Computed values

At the r2SCAN+rVV10 level, an N atom (in C6H19AlN3; bonded to 2 C and Al) of reacted Al(NMe2)3 (turned into C6H19AlN3 (with H from the slab, on O)) on α-cristobalite SiO2(101) surface with 4.9 single silanol groups per nm² (coverage 0.61 × 10¹⁴ cm⁻²) (remark: other products may be lower) shows a shortest bond length N-C of 1.44 Å, a longest bond length N-C of 1.45 Å, a bond length N-Al of 1.79 Å and a height above the adsorbate-free surface's top heavy atom of 2.7 Å.
At the r2SCAN+rVV10 level, an N atom (bonded to 2 C and Zr, and to Hf of the surface) of intact adsorbed Zr(NMe2)4 on amorphous HfO2 with 6.7 OH groups/nm² (coverage 0.84 × 10¹⁴ cm⁻²) (remark: one small patch, and a learned potential made the glass; at best metastable, as a reacted form is lower; a bond of the surface opens) shows a shortest bond length N-C of 1.46 Å, a longest bond length N-C of 1.47 Å, a bond length N-Zr of 2.29 Å, a bond length N-Hf (to the surface) of 2.32 Å and a height above the adsorbate-free surface's top heavy atom of 0.8 Å.